Computed values

At the r2SCAN+rVV10 level, C28H34CoN4O12 (space group P-1) shows an atomic volume of 9 Å^3/atom. At the r2SCAN level, WMo2 (space group I4/mmm) shows an atomic volume of 16 Å^3/atom. At the r2SCAN+rVV10 level, ScZrSb2 (space group R-3m) shows a lightness (L*) of 71, a CIELAB a* of 3, a color parameter b* of -1 and a chroma C* of 3. At the r2SCAN level, Fe5Co6Ga (space group Immm) shows a magnetic moment at the Ga site of -0.06 μ_B.